| compound | symmetry | theory | result |
|---|---|---|---|
| Cs2PbF6 | P-31m | HSEsol | theoretical band gap 5.99 eV |
| tetragonal GdBi2O4I | P4/mmm, No. 123 | r²SCAN | largest atomic moment 6.89 μB; magnetisation 0.00 T; lead of parallel spins over the best other order -1 meV per magnetic atom |
| rhombohedral Na3OCl | R-3, No. 148 | r²SCAN | theoretical least direct gap 2.33 eV |
| tetragonal Ba2FeP2F | P-4m2, No. 115 | r²SCAN | density 4.59 g/cm³; energy above competing phases 255 meV/atom; cohesive energy 4.27 eV/atom; states at Fermi level 0.07 per eV per atom |